We ran PBEsol on rhombohedral As2 Mg1 Sn1 in R3m (-3% strain applied along the [0001] axis) and found that its calculated band gap is 0.00 eV.